HSE06 predicts that CsLiScBr5 [C2/c] has a calculated VBM–CBM gap of 4.27 eV.
r²SCAN predicts that Ni3B [P21/m] has a 3d-projected local density of states at the Fermi level per eV per nickel atom of 0.61 and a 2p-projected local density of states at the Fermi level per eV per boron atom of 0.17.
r²SCAN predicts that Y3Mg9Pd2 [Immm] has a lightness (L*) of 81, a CIELAB a* of 5, a CIELAB yellow-blue coordinate b* of 3 and a CIELAB chroma of 6.
r²SCAN + SOC gives rock-salt vanadium nitride [Fm-3m] a vanadium orbital moment m_orb for S ∥ c of -0.014 μB and a m_orb(V) for M ∥ a of -0.023 μB.
r²SCAN gives AuNbRh [I4mm] a shear modulus μ of 49.1 GPa, a Young's modulus (Y) of 137 GPa, a transverse contraction ratio of 0.39, a ρ of 13.3 g cm⁻³, a bulk modulus B of 209 GPa and a universal anisotropy factor AU of 8.4.
r²SCAN shifted to the HSE06 gap gives Ba3NpO6 [C2/m] a n∞ of 1.95, a high-frequency dielectric constant of 3.78, a refractive index at a wavelength of 589 nm of 1.98, a Δn(λ → ∞) of 0.025, an optical anisotropy Δn (589 nm) of 0.027 and an Abbe number (νd) of 35.
r²SCAN predicts that PdAgAu4 [C2/m] (remark: elastically unstable) has an elastic stiffness constant C44 of 17.9 GPa, an elastic stiffness constant C55 of 36.0 GPa, an elastic stiffness constant C66 of 30.4 GPa, an elastic stiffness constant C15 of -11.1 GPa, an elastic stiffness constant C25 of 32.4 GPa and an elastic stiffness constant C35 of -2.6 GPa.
r²SCAN predicts that In2K2O5Rb4 [C2/m] has an E_f of -1.40 eV/atom.